| formula | space group | case | method | remark | result |
|---|---|---|---|---|---|
| ZrRhPdAu | Pmmm | Zn substituting for Pd, 1 in 8 | PET-OMat-S (machine-learned potential) | - | energy of substitution 1.1 eV |
| Mn4FeNi5 | P4/mmm | (110) surface, 7.7 Å film | hybrid DFT (HSE06) | - | computed bandgap energy 0.0 eV |
| titanium vanadium selenide TiV₂Se₆ | - | Bi at the vanadium position in a sheet, 1-in-6 replacement | DFT-PBEsol | - | density of states within about 0.4 eV of the Fermi energy 0.567 states/eV per atom; near-EF spin polarization -4.19 %; total spin magnetic moment of the cell 0.748 Bohr magnetons; maximum spin magnetic moment on a single atom 0.561 Bohr magnetons |
| Cs3CdCl5 | I4/mcm | Ga substituting for Cd, 1 in 4 | r2SCAN+D3(BJ)-ATM | - | total spin magnetic moment of the cell 1 Bohr magnetons; maximum spin magnetic moment on a single atom 0.330 Bohr magnetons |
| InSbSSe₂ | P3m1, no. 156 | 2D form, 2 layers thick | rVV10 | doubtful | electron affinity 4.7 eV |
| RuNi₃Cu₂ intermetallic | P3m1, no. 156 | (11-20)-oriented surface, 3.8 Å slab | DFT-PBEsol | - | workfunction 4.5 eV |
| MgCdGe2P4 | I-4 | Zn substituting for Cd, 1 in 5 | hybrid DFT (HSE06) | doubtful: it includes the strain energy of another functional's geometry | energy of substitution -0.3 eV |
| CdZn₄S₂Te₃ | R3m, no. 160 | - | DFT (r2SCAN) | - | harmonic mean of the directional hole effective masses 0.273 mₑ |